We ran PBEsol on rescaled r²SCAN geometries on interstitial H paired with Si substituting for Al in cubic Al [No. 225] (periodic simulation cell of 108 sites) (remark: not checked against measurements; takes r2SCAN's k-mesh correction, which is too large for this functional) and found that its E$_b$ of the most stable configuration found (E$_b$ > 0 for attraction) is 0.004 eV.
We ran r²SCAN+rVV10 on GaS monolayer, free-standing, with one top-side S point vacancy and one Sn atom (remark: this method missed its lab check) and found that its depth of the deepest binding site below the free-atom energy (positive if bound) is 2.60 eV, its E$_{TS}$ − E$_{free}$ atom for penetration through the sheet is 0.31 eV, its ΔE at the most stable site vs. bulk Sn is 0.79 eV, its energy change on moving one Sn atom from the bulk to the transition state for crossing the sheet is 3.70 eV, its lowest-energy-site energy with respect to an adatom on the pristine monolayer is -1.78 eV and its ΔE$_{TS}$ for passing through the sheet (ref. adatom on pristine sheet) is 1.13 eV.
When one Na atom on free-standing pristine monolayer InSe is calculated with HSE06+rVV10 on r²SCAN+rVV10 geometries (remark: the same calculation in r2SCAN+rVV10 missed its lab check; may not be converged), the depth of the deepest binding site below the free-atom energy (positive if bound) is 1.19 eV and the E$_{TS}$ − E$_{free}$ atom for penetration through the sheet is 1.20 eV.
When one Sb atom on free-standing monolayer 1H-MoS2 with a 21.8° tilt boundary of pentagons and heptagons, with Mo-Mo bonds is calculated with r²SCAN+rVV10 (remark: this method missed its lab check), the depth of the deepest binding site below the free-atom energy (positive if bound) is 1.98 eV, the ΔE at the most stable site vs. bulk Sb is 0.82 eV and the lowest-energy-site energy with respect to an adatom on the pristine monolayer is -1.70 eV.
When Cd adatom on suspended graphene with a 5-7 tilt grain boundary (misorientation angle 21.8°) is calculated with rev-vdW-DF2 on r²SCAN+rVV10 geometries (remark: the same calculation in r2SCAN+rVV10 missed its lab check), the depth of the deepest binding site below the free-atom energy (positive if bound) is 0.14 eV, the E$_{TS}$ − E$_{free}$ atom for penetration through the sheet is 9.46 eV, the lowest-energy-site energy with respect to an adatom on the pristine monolayer is 0.00 eV and the ΔE$_{TS}$ for passing through the sheet (ref. adatom on pristine sheet) is 9.60 eV.
We ran PBEsol on rescaled r²SCAN geometries on interstitial H paired with Al substituting for Ir in cubic Ir [No. 225] (separated by 1.83 Å, 3 host atoms adjacent to both, 3 Ir around H, 108-site supercell) (remark: not checked against measurements) and found that its E$_b$ (positive if bound) is -0.166 eV.
We ran RPBE on rev-vdW-DF2 geometries on single Au atom on freestanding 1H-NbS$_2$ monolayer with one S vacancy in the top S layer (remark: the same calculation in r2SCAN+rVV10 missed its lab check) and found that its depth of the deepest binding site below the free-atom energy (positive if bound) is 2.54 eV, its E$_{TS}$ − E$_{free}$ atom for penetration through the sheet is 0.55 eV, its lowest-energy-site energy with respect to an adatom on the pristine monolayer is -1.40 eV and its ΔE$_{TS}$ for passing through the sheet (ref. adatom on pristine sheet) is 1.69 eV.
When single W atom on freestanding monolayer h-BN with one N vacancy is calculated with r²SCAN+rVV10 (remark: this method missed its lab check), the depth of the deepest binding site below the free-atom energy (positive if bound) is 4.69 eV, the E$_{TS}$ − E$_{free}$ atom for penetration through the sheet is -2.03 eV, the ΔE at the most stable site vs. bulk W is 3.67 eV, the energy change on moving one W atom from the bulk to the transition state for crossing the sheet is 6.32 eV, the lowest-energy-site energy with respect to an adatom on the pristine monolayer is -4.35 eV and the ΔE$_{TS}$ for passing through the sheet (ref. adatom on pristine sheet) is -1.69 eV.
When the N_i-O_i defect pair in cubic Mo [No. 229] (108-site cell, pair separation 2.52 Å, 2 common host neighbours, N with 6 and O with 4 Mo neighbours) is calculated with PBEsol on rescaled r²SCAN geometries (remark: not checked against measurements; the interaction reaches far, so further shells and periodic images may matter), the E$_b$ (positive if bound) is 0.525 eV.
We ran r²SCAN on the N-O pair (N off-centre on a vacant Ni site and O off-centre on a vacant Ni site) in NiAl [Pm-3m] (CsCl type structure, 108-site supercell, 2.72 Å apart, on lattice sites 2.86 Å apart, sharing no host neighbours, N beside 1 Ni and 4 Al, O beside 4 Al) (remark: not checked against measurements; may include binding to the vacancies beside the guests; the interaction reaches far, so further shells and periodic images may matter) and found that its E$_b$ (positive if bound) is 1.397 eV.
We ran r²SCAN+rVV10 on one Zr atom on suspended graphene with a tetravacancy of one C and its three nearest neighbours, mono-H-terminated at all 6 rim atoms (remark: this method missed its lab check) and found that its depth of the deepest binding site below the free-atom energy (positive if bound) is 3.63 eV, its E$_{TS}$ − E$_{free}$ atom for penetration through the sheet is -3.33 eV, its ΔE at the most stable site vs. bulk Zr is 2.33 eV, its energy change on moving one Zr atom from the bulk to the transition state for crossing the sheet is 2.62 eV, its lowest-energy-site energy with respect to an adatom on the pristine monolayer is -1.77 eV and its ΔE$_{TS}$ for passing through the sheet (ref. adatom on pristine sheet) is -1.47 eV.
When the In_Cu–Rh_Cu defect pair in cubic Cu [No. 225] (108-site supercell, pair separation 3.55 Å, lattice-site separation 3.57 Å, 4 common host neighbors) is calculated with RPBE on rescaled r²SCAN geometries (remark: the same calculation in r2SCAN missed its lab check on indium's pairs in Cu and Ag), the E$_b$ (positive if bound) is 0.058 eV.
When single Pb atom on freestanding monolayer 1H-WS$_2$ with one W and three adjacent S atoms removed from the upper face is calculated with RPBE on r²SCAN+rVV10 geometries (remark: the same calculation in r2SCAN+rVV10 missed its lab check), the depth of the deepest binding site below the free-atom energy (positive if bound) is 2.44 eV, the E$_{TS}$ − E$_{free}$ atom for penetration through the sheet is -0.55 eV, the lowest-energy-site energy with respect to an adatom on the pristine monolayer is -2.01 eV and the ΔE$_{TS}$ for passing through the sheet (ref. adatom on pristine sheet) is -0.12 eV.
We ran r²SCAN+rVV10 on single Zn atom on freestanding 1H-MoS$_2$ monolayer with one S vacancy in the top S layer (remark: this method missed its lab check) and found that its depth of the deepest binding site below the free-atom energy (positive if bound) is 1.08 eV, its E$_{TS}$ − E$_{free}$ atom for penetration through the sheet is 3.89 eV, its ΔE at the most stable site vs. bulk Zn is 0.61 eV, its energy change on moving one Zn atom from the bulk to the transition state for crossing the sheet is 5.58 eV, its lowest-energy-site energy with respect to an adatom on the pristine monolayer is -0.89 eV and its ΔE$_{TS}$ for passing through the sheet (ref. adatom on pristine sheet) is 4.08 eV.
When one Ru atom on suspended graphene with a hexa-vacancy comprising one hexagonal ring is calculated with HSE06+rVV10 on r²SCAN+rVV10 geometries (remark: the same calculation in r2SCAN+rVV10 missed its lab check), the depth of the deepest binding site below the free-atom energy (positive if bound) is 7.19 eV and the lowest-energy-site energy with respect to an adatom on the pristine monolayer is -5.83 eV.
When one W atom on free-standing graphene with a divacancy is calculated with RPBE on r²SCAN+rVV10 geometries (remark: the same calculation in r2SCAN+rVV10 missed its lab check), the depth of the deepest binding site below the free-atom energy (positive if bound) is 7.19 eV, the E$_{TS}$ − E$_{free}$ atom for penetration through the sheet is -5.46 eV, the lowest-energy-site energy with respect to an adatom on the pristine monolayer is -7.13 eV and the ΔE$_{TS}$ for passing through the sheet (ref. adatom on pristine sheet) is -5.41 eV.
We ran RPBE on r²SCAN+rVV10 geometries on single Ir atom on freestanding 1H-MoS$_2$ monolayer with one S vacancy in the top S layer (remark: the same calculation in r2SCAN+rVV10 missed its lab check) and found that its depth of the deepest binding site below the free-atom energy (positive if bound) is 4.39 eV, its E$_{TS}$ − E$_{free}$ atom for penetration through the sheet is -0.03 eV, its lowest-energy-site energy with respect to an adatom on the pristine monolayer is -1.95 eV and its ΔE$_{TS}$ for passing through the sheet (ref. adatom on pristine sheet) is 2.41 eV.
When free-standing h-BN monolayer with one B vacancy and one Ti adatom, at 2% biaxial tensile strain is calculated with RPBE on r²SCAN+rVV10 geometries (remark: the same calculation in r2SCAN+rVV10 missed its lab check), the depth of the deepest binding site below the free-atom energy (positive if bound) is 11.04 eV, the E$_{TS}$ − E$_{free}$ atom for penetration through the sheet is -9.91 eV, the lowest-energy-site energy with respect to an adatom on the pristine monolayer is -10.57 eV and the ΔE$_{TS}$ for passing through the sheet (ref. adatom on pristine sheet) is -9.44 eV.
We ran RPBE on r²SCAN+rVV10 geometries on single Pd atom on freestanding monolayer h-BN with one B vacancy (remark: the same calculation in r2SCAN+rVV10 missed its lab check) and found that its depth of the deepest binding site below the free-atom energy (positive if bound) is 4.97 eV, its E$_{TS}$ − E$_{free}$ atom for penetration through the sheet is -3.32 eV, its lowest-energy-site energy with respect to an adatom on the pristine monolayer is -4.49 eV and its ΔE$_{TS}$ for passing through the sheet (ref. adatom on pristine sheet) is -2.84 eV.
We ran RPBE on r²SCAN+rVV10 geometries on single Sn atom on freestanding monolayer 1H-WS$_2$ with one W and three adjacent S atoms removed from the upper face (remark: the same calculation in r2SCAN+rVV10 missed its lab check) and found that its depth of the deepest binding site below the free-atom energy (positive if bound) is 2.48 eV, its E$_{TS}$ − E$_{free}$ atom for penetration through the sheet is -1.47 eV, its lowest-energy-site energy with respect to an adatom on the pristine monolayer is -2.01 eV and its ΔE$_{TS}$ for passing through the sheet (ref. adatom on pristine sheet) is -1.00 eV.
When one Rh atom on a free-standing pristine TiS$_2$ monolayer with the octahedral 1T structure is calculated with HSE06+rVV10 on r²SCAN+rVV10 geometries (remark: the same calculation in r2SCAN+rVV10 missed its lab check), the depth of the deepest binding site below the free-atom energy (positive if bound) is 4.03 eV and the E$_{TS}$ − E$_{free}$ atom for penetration through the sheet is -2.40 eV.
When one In atom on free-standing graphene with a six-atom hole (one ring) whose 6 rim atoms are replaced by O is calculated with rev-vdW-DF2 on r²SCAN+rVV10 geometries (remark: the same calculation in r2SCAN+rVV10 missed its lab check), the depth of the deepest binding site below the free-atom energy (positive if bound) is 1.23 eV, the E$_{TS}$ − E$_{free}$ atom for penetration through the sheet is -1.22 eV, the lowest-energy-site energy with respect to an adatom on the pristine monolayer is -0.29 eV and the ΔE$_{TS}$ for passing through the sheet (ref. adatom on pristine sheet) is -0.28 eV.
We ran r²SCAN+rVV10 on 1T-SnS$_2$ monolayer, free-standing, with one top-side S point vacancy and one Sb atom (remark: this method missed its lab check) and found that its depth of the deepest binding site below the free-atom energy (positive if bound) is 2.47 eV, its E$_{TS}$ − E$_{free}$ atom for penetration through the sheet is -0.10 eV, its ΔE at the most stable site vs. bulk Sb is 0.32 eV, its energy change on moving one Sb atom from the bulk to the transition state for crossing the sheet is 2.69 eV, its lowest-energy-site energy with respect to an adatom on the pristine monolayer is -1.76 eV and its ΔE$_{TS}$ for passing through the sheet (ref. adatom on pristine sheet) is 0.61 eV.
When Bi adatom on free-standing 1H-MoS$_2$ monolayer with a θ = 21.8° 5-7 tilt GB featuring Mo-Mo bonds is calculated with RPBE on r²SCAN+rVV10 geometries (remark: the same calculation in r2SCAN+rVV10 missed its lab check), the depth of the deepest binding site below the free-atom energy (positive if bound) is 1.09 eV, the E$_{TS}$ − E$_{free}$ atom for penetration through the sheet is 2.85 eV, the lowest-energy-site energy with respect to an adatom on the pristine monolayer is -1.14 eV and the ΔE$_{TS}$ for passing through the sheet (ref. adatom on pristine sheet) is 2.80 eV.
We ran r²SCAN+rVV10 on rev-vdW-DF2 geometries on single Sr atom on free-standing monolayer 1H-TaS$_2$ with a single Ta vacancy (remark: this method missed its lab check; noisy, as this method makes the sheet falsely magnetic) and found that its depth of the deepest binding site below the free-atom energy (positive if bound) is 5.94 eV and its lowest-energy-site energy with respect to an adatom on the pristine monolayer is -0.94 eV.
We ran HSE06+rVV10 on r²SCAN+rVV10 geometries on isolated nickel atom on a free-standing hexagonal BN monolayer with a quadruple vacancy, formed by removing one N atom and the three atoms bonded to it (remark: the same calculation in r2SCAN+rVV10 missed its lab check) and found that its depth of the deepest binding site below the free-atom energy (positive if bound) is 6.25 eV, its E$_{TS}$ − E$_{free}$ atom for penetration through the sheet is -6.20 eV, its lowest-energy-site energy with respect to an adatom on the pristine monolayer is -6.02 eV and its ΔE$_{TS}$ for passing through the sheet (ref. adatom on pristine sheet) is -5.97 eV.
We ran RPBE on rescaled r²SCAN geometries on the In_Ag–Pd_Ag defect pair in cubic Ag [No. 225] (108-site supercell, pair separation 5.04 Å, lattice-site separation 5.03 Å, 2 common host neighbors) (remark: the same calculation in r2SCAN missed its lab check on indium's pairs in Cu and Ag; may not be converged with the k-mesh) and found that its E$_b$ (positive if bound) is -0.018 eV.
We ran r²SCAN+rVV10 on Ru adatom on freestanding 1H-MoS$_2$ (monolayer, ε = 4% biaxial tension) with one S vacancy on each side, nearest to each other (remark: this method missed its lab check) and found that its depth of the deepest binding site below the free-atom energy (positive if bound) is 5.71 eV, its E$_{TS}$ − E$_{free}$ atom for penetration through the sheet is -4.83 eV, its ΔE at the most stable site vs. bulk Ru is 0.96 eV, its energy change on moving one Ru atom from the bulk to the transition state for crossing the sheet is 1.85 eV, its lowest-energy-site energy with respect to an adatom on the pristine monolayer is -2.61 eV and its ΔE$_{TS}$ for passing through the sheet (ref. adatom on pristine sheet) is -1.72 eV.
When single Au atom on S-deficient freestanding monolayer 1T-ZrS$_2$, with a closest pair of S atoms removed from the top and bottom surfaces is calculated with r²SCAN+rVV10 (remark: this method missed its lab check; the empty opening is metastable), the depth of the deepest binding site below the free-atom energy (positive if bound) is 4.42 eV, the E$_{TS}$ − E$_{free}$ atom for penetration through the sheet is -3.15 eV, the ΔE at the most stable site vs. bulk Au is -0.60 eV, the energy change on moving one Au atom from the bulk to the transition state for crossing the sheet is 0.67 eV, the lowest-energy-site energy with respect to an adatom on the pristine monolayer is -2.78 eV and the ΔE$_{TS}$ for passing through the sheet (ref. adatom on pristine sheet) is -1.51 eV.
When one Pd atom on free-standing pristine graphene, at 6% biaxial tension is calculated with RPBE on r²SCAN+rVV10 geometries (remark: the same calculation in r2SCAN+rVV10 missed its lab check), the depth of the deepest binding site below the free-atom energy (positive if bound) is 1.03 eV and the E$_{TS}$ − E$_{free}$ atom for penetration through the sheet is 5.18 eV.
When one Hf atom on free-standing monolayer 1T-ZrS2 with one S vacancy in the upper face is calculated with RPBE on r²SCAN+rVV10 geometries (remark: the same calculation in r2SCAN+rVV10 missed its lab check; a lower state that displaces an atom of the sheet isn't counted; a site away from the opening is lower), the depth of the deepest binding site below the free-atom energy (positive if bound) is 5.03 eV and the lowest-energy-site energy with respect to an adatom on the pristine monolayer is -0.06 eV.
We ran r²SCAN+rVV10 on one W atom on free-standing monolayer 1H-MoSe2 with O in place of one Se of the upper face (remark: this method missed its lab check; a lower state that displaces an atom of the sheet isn't counted) and found that its depth of the deepest binding site below the free-atom energy (positive if bound) is 4.21 eV, its ΔE at the most stable site vs. bulk W is 4.15 eV and its lowest-energy-site energy with respect to an adatom on the pristine monolayer is -2.62 eV.